Formula & Symmetry & Theory & Result \\
\hline
Bi$_{2}$AgSbTe$_{4}$ & P2/m & r²SCAN+rVV10 & 4d orbital population per Ag atom (occupied states) 9.9; Ag 4d-band center vs. E$_{F}$ (occupied states) -4.55 eV; 6s orbital population per Bi atom (occupied states) 2.0; Bi 6s-band center vs. E$_{F}$ (occupied states) -11.34 eV; 6p orbital population per Bi atom (occupied states) 2.8; Bi 6p-band center vs. E$_{F}$ (occupied states) -3.61 eV \\
CuCa$_{2}$BaF$_{8}$ & P$\bar{1}$ & r²SCAN+U & 5p orbital population per Ba atom (occupied states) 5.9; centre of gravity of the occupied Ba 5p states with respect to the top of the valence band -8.73 eV; 3d orbital population per Cu atom (occupied states) 9.1; centre of gravity of the occupied Cu 3d states with respect to the top of the valence band -2.34 eV; 2p orbital population per F atom (occupied states) 5.8; centre of gravity of the occupied F 2p states with respect to the top of the valence band -1.70 eV \\